First-principles data

[ωB97X-D3(BJ)] gas-phase oxidative addition Ru(cymene) + H2S → RuH(cymene)(SH), cymene: p-cymene: R_S–H (reacting bond in reactant 2) = 1.34 Å, Mayer bond order of the reacting S-H bond in the second reactant = 0.99, Hirshfeld atomic charge q(S) in the second reactant = -0.13 e